CuAgBr2Cl2 (space group C2, no. 5) by OFR2 (remark: not the ground state; doubtful: it includes the strain energy of another functional's geometry) => energy of mixing ΔE_mix (reference states: AgBrCl and CuBrCl, both in space group P2/m) 7.363 meV atom⁻¹
Cu3AgBr4Cl4 (space group C2/m, no. 12) by OFR2 (remark: doubtful: it includes the strain energy of another functional's geometry) => energy of mixing ΔE_mix (reference states: AgBrCl and CuBrCl, both in space group P2/m) -3.935 meV atom⁻¹